First-principles data

Pr3Pd4Ge4 [Immm], (103) slab / DFT (r2SCAN) / E_surf: 1.25 J/m^2
Mg6AgIn3 [P2_1/m] / r²SCAN+rVV10, from the optical spectrum / intraband plasma frequency: 6.26 eV
CaIrSn2 [Cmcm] / optB86b-vdW / ΔH_f: -0.60 eV atom⁻¹
Ca2AsBr [R-3m], temperature: 900, bands: hse06, carriers: holes, doping: 19 / perturbation theory (r²SCAN) / high-frequency dielectric constant ε_∞ used in the AMSET calculation: 5.4